DFT results

crystal; case; theory; mean bond length from Ga to the ligand's carboxyl O [Å]; mean bond length from Ga to water [Å]; number of hydrogen bonds donated to the outer waters; number of hydrogen bonds accepted from the outer waters
aqueous [Ga(C2HO4)(H2O)5]²⁺; "octahedral, singlet, ligand bound by 1 carboxyl O, protonated at carboxyl O; ligand, in any protonation state: oxalate"; B3LYP-D4/C-PCM with 12 explicit outer waters; 1.988; 1.994; 9; 1